- gas-phase reaction GeH3⁻ → GeH2 + H⁻: ωB97M-V//ωB97X-D3(BJ) (remark: not checked against measurements) energy of dissociation at 0 K 3.23 eV
- all-amorphous ZrO2-on-SiO2 stack, mean line of the regular O atoms inside the amorphous SiO2 in a stack: PBEsol ΔSCF on HSE06 geometries (remark: one small model of the interface; includes this model's interface dipole) E_B(O 1s) with respect to the VBM of a-ZrO2, calibrated with a single experimental peak 530.33 eV